DFT results

RhAl2Cu2 (No. 83), -0.5% biaxial strain parallel to (001)
functional: LDA+SOC
computed band gap: 0.0 eV

ScInCS (No. 10)
functional: HSE06
computed band gap: 0.0 eV

SrMn7O12 (No. 204), -3% biaxial strain parallel to (001)
functional: LDA
computed band gap: 0.0 eV

CaHgZnSi2 (I-4m2)
functional: HSE06
computed band gap: 0.0 eV